Calculated properties

We ran r²SCAN+rVV10 on the band of the Si-O stretch of O bonded to Hf and Si (mixed with the Hf-O stretch of O bonded to Hf and Si; one mode per cell) at the reacting site after the step Hf-O-H* + HfCl4 → Hf-O-HfCl3* + HCl (earlier: HfCl4 binds at O-H and loses Cl as HCl, then H2O replaces the grafted group's Cl with OH, releasing HCl (three times)) on low-cristobalite SiO2(101) (single-silanol coverage: 4.9 nm⁻²) (computational cell 1.6 nm² in area) (remark: not checked against measurements; the product may have lower forms) and found that its out-of-plane IR intensity per cell is 310 km/mol. When a surface F atom (bonded to Hf, and to Mo of the adsorbate; level with the adsorbate-free surface's top heavy atom) beside intact adsorbed MoOCl4 on fluorinated m-HfO2(-111) at a coverage of 18.3 F atoms nm⁻² (adsorption density 0.76 nm⁻²) is calculated with r²SCAN ΔSCF on r²SCAN+rVV10 geometries (remark: its lab check passed, but had no case like this; the surface is metastable, as it has a lower form), the BE(F 1s) relative to E_vac of the surface prior to adsorption (single-line experimental calibration) is 691.34 eV.